First-principles data

Neutral Va(Cs) (site 4 of 4) in Cs4WSeO6 (space group P3, no. 143) (calculated in a cell of 36 atoms) was studied in LDA, where its largest displacement of a host atom equals 0.319 angstrom.